We ran DFT (PBE) on Br incorporated on the S sublattice in Au₃TaS₂Te₂ (space group No. 35) (-0.8% biaxial strain in the (010) plane (indexed on the ordered cell), 1 in 8) (remark: doubtful: the moment doesn't fit the electron count, so bands are partly filled on this k-mesh) and found that its net spin moment of the cell is 0.750 μB and its largest spin moment on one atom is 0.298 μB.
When a 2D sheet of MnReS₄ (space group No. 2) (1L) is calculated with vdW-DF-C09, the electron affinity is 4.94 eV.
When the (010) surface of Fe₃Co (space group No. 65) (5.9-Å-thick slab) is calculated with DFT (PBEsol), the magnetic moment is 2.40 μB/atom.
When FePtPd₂Ni₄ (space group No. 99) is calculated with r2SCAN meta-GGA, the lattice constant a is 3.723 Å and the lattice constant c is 7.240 Å.